DFT results

Crystal & Space group & experiment & Functional & Remark & Bulk modulus [GPa] \\
\hline
Ni-Cu-Sn compound Ni4CuSn & C2/m & - & MACE-MPA-0 (machine-learned potential) & - & 152 \\
Ta-Zn compound Ta8Zn & I4/mmm & - & PET-OMat-S (machine-learned potential) & - & 175 \\
ordered Cd0.8Zn0.2Te & I-4 & - & Stillinger-Weber (force field) & - & 45 \\
ScGa2AlO6 (scandium gallium aluminum oxide) & C2/c & - & DFT-PBEsol & - & 175 \\
BeZn2Se3 (beryllium zinc selenide) & P3m1 & - & PET-OMAD-S+D3(BJ) (machine-learned potential) & - & 72 \\
ScCuOS & P4/nmm & - & MACE-MPA-0+D3(BJ) (machine-learned potential) & - & 125 \\
Co3Ni2Si5 (cobalt nickel silicide) & P4/mmm & - & PET-OMat-S (machine-learned potential) & - & 192 \\
ordered Sr2.5Ca0.5Zn2 & P4/mmm & - & PET-OMAD-S (machine-learned potential) & - & 23 \\
Y3TiO6 & R3 & - & DFT-PBEsol & - & 155 \\
Mg-La-Pt compound Mg2LaPt & Cmcm & - & DFT (r2SCAN) & - & 64 \\
Ta2Nb2V3C7 (tantalum niobium vanadium carbide) & R-3m & - & DFT-PBEsol & - & 323 \\
V-Cd-Ga compound VCd3Ga3 & R-3m & - & DFT (r2SCAN) & - & 86 \\
Ta-W compound TaW6 & I4/mmm & - & DFT-PBEsol & - & 305 \\
Y4Ga2Sn3Ge & Cm & - & MACE-MPA-0 (machine-learned potential) & - & 63 \\
HfAuN & I4/mmm & - & MACE-MPA-0 (machine-learned potential) & - & 143 \\
Ba2Ti3Se8 (barium titanium selenide) & C2/m & - & DFT-PBEsol & - & 44 \\
BaPdP & P-6m2 & - & PET-MAD-S 1.6 (machine-learned potential) & - & 71 \\
La-Ir-Ni-Zn compound La3IrNi2Zn3 & P-62m & - & DFT-PBEsol & - & 85 \\
ordered Ba2C2Br0.5Cl0.5 & C2 & - & MACE-MPA-0 (machine-learned potential) & - & 33 \\
Ag5Se4 (silver selenide) & I4/m & - & PET-MAD-S 1.6 (machine-learned potential) & - & 47 \\
MnAgIn2S4 (manganese silver indium sulfide) & I-42m & - & MACE-MPA-0 (machine-learned potential) & - & 47 \\
Ba2Sr2O3 (barium strontium oxide) & Cmm2 & - & DFT-PBEsol & - & 39 \\
Pd4Cu & Fmmm & - & EAM (force field) & - & 177 \\
Ta3W3C2N4 & P3m1 & - & PET-OMAD-S (machine-learned potential) & - & 346 \\
ZnSiO3 & Pnma & ZnSiO3 (high-pressure P21/c clinopyroxene): bulk modulus = 68 GPa (high-pressure phase, K0 referred to zero pressure) & SevenNet-0 (machine-learned potential) & - & 225 \\
Sc-Zr compound Sc3Zr & Pmmn & - & MACE-MPA-0 (machine-learned potential) & - & 52 \\
Ir-Zn-Al compound Ir2ZnAl & P4/mmm & - & MACE-MPA-0 (machine-learned potential) & - & 233 \\
Fe6Ga2B (iron gallium boride) & P-62m & - & PET-OMat-S (machine-learned potential) & - & 136 \\
Co-Pt-Ni compound CoPtNi2 & P4/mmm & - & hybrid DFT (HSE06) & doubtful: the cell isn't fully relaxed & 175 \\
CsRbCa2Bi2 & P4mm & - & DFT-PBEsol & - & 17 \\
Sr2Mg2GaSn & P21/m & - & PET-OMAD-S (machine-learned potential) & - & 33 \\
Hf4S (hafnium sulfide) & P2/c & - & PET-OMat-S (machine-learned potential) & - & 108 \\